CoO (Pbca) | r2SCAN+U | calculated least direct gap: 1.49 eV
ErMo2Al4 (I4/mmm) | r2SCAN (remark: 4f levels left out) | calculated band gap: 0.00 eV
CaSnF6 (R-3) | r2SCAN0 | volume: 18.0 Å³ per atom
Al1 N1 V3 (Pm-3m) | r2SCAN | volume: 12.3 Å³ per atom